Simulation summary

Task: estimate the r2SCAN+U result for LuCrO3 (Pnma).
Answer: rms displacement of Lu along the a axis at 298 K 0.056 Å, root-mean-square displacement of lutetium atoms along b at 298 K 0.067 Å, root mean square atomic displacement (Lu, ∥ c, 298 K) 0.063 Å, rms displacement of Cr along the a axis at 298 K 0.052 Å, root-mean-square displacement of chromium atoms along b at 298 K 0.052 Å and root mean square atomic displacement (Cr, ∥ c, 298 K) 0.053 Å

Q: What does r2SCAN+rVV10 give for CsBeCrSe3 (Cmcm)?
A: The rms displacement of Cs along the a axis at 298 K is 0.117 Å, the root-mean-square displacement of cesium atoms along b at 298 K is 0.123 Å, the root mean square atomic displacement (Cs, ∥ c, 298 K) is 0.160 Å, the rms displacement of Be along the a axis at 298 K is 0.105 Å, the root-mean-square displacement of beryllium atoms along b at 298 K is 0.114 Å and the root mean square atomic displacement (Be, ∥ c, 298 K) is 0.100 Å.

Q: What does r2SCAN+U give for Cr1 Mo1 O6 V2 (R3)?
A: The root mean square atomic displacement (Cr, ∥ c, 298 K) is 0.057 Å, the root-mean-square displacement of chromium perpendicular to the c axis at 298 K is 0.055 Å, the root mean square atomic displacement (V, ∥ c, 298 K) is 0.060 Å, the root-mean-square displacement of vanadium perpendicular to the c axis at 298 K is 0.058 Å, the root mean square atomic displacement (Mo, ∥ c, 298 K) is 0.056 Å and the root-mean-square displacement of molybdenum perpendicular to the c axis at 298 K is 0.054 Å.

Q: What does r²SCAN give for Cu4 Fe1 Ge2 S7 (C2)?
A: The rms displacement of Ge along the a axis at 298 K is 0.086 Å, the root-mean-square displacement of germanium atoms along b at 298 K is 0.087 Å, the root mean square atomic displacement (Ge, ∥ c, 298 K) is 0.086 Å, the rms displacement of S along the a axis at 298 K is 0.091 Å, the root-mean-square displacement of sulfur atoms along b at 298 K is 0.092 Å and the root mean square atomic displacement (S, ∥ c, 298 K) is 0.093 Å.